Simulation summary

Q: What does r2SCAN+rVV10 give for Sc2C (P-3m1)?
A: The enthalpy of formation is -0.56 eV atom⁻¹.

Q: What does HSE06 give for SnV3O8 (P2)?
A: The enthalpy of formation is -2.31 eV atom⁻¹.

Task: estimate the r2SCAN result for ZrGeSb (P4/nmm).
Answer: enthalpy of formation -0.65 eV atom⁻¹

Q: What does r2SCAN give for perovskite-type Rh3DyB?
A: The enthalpy of formation is -0.86 eV atom⁻¹.